[r²SCAN] amorphous InGaZnO4 (cooled at 270 K/ps), Ga atom (bonded to 4 O; 3.62 Å from the defect) at an O vacancy (charge +2; the missing O was bonded to 3 In; nearest metals In at 2.3 Å, In at 2.5 Å, In at 2.7 Å, In at 3.2 Å and Ga at 3.5 Å) (remark: not checked against measurements; a learned potential made the glass; without the cell's charged background, about 0.2 eV higher per unit of positive charge; with the core hole its sign may differ): ΔE_B(Ga 1s, initial state) with respect to the pristine-film Ga average = -0.02 eV, initial-state contribution to the Ga 1s binding energy shift, referenced to the same atom with no defect present = -0.05 eV